Experiment gives BaO2 (tetragonal, I4/mmm) a density of 5.43 g/cm³. When BaO2 [Immm] is calculated with HSE06, the mass density is 5.129 g/cm^3, the average distance from each atom to its closest neighbor is 1.891 angstrom, the cell parameter a is 4.456 angstrom, the b-axis lattice constant is 4.703 angstrom, the cell parameter along the c axis is 5.233 angstrom and the average Ba-site bond length (8 nearest neighbors) is 2.735 angstrom.
When fluorite-type Cl2Sr ([110] axis strained by -2.4%, remaining dimensions unchanged) is calculated with HSE06+D3, the lowest optical phonon frequency at Γ (imaginary shown as negative) is 141.7 cm-1.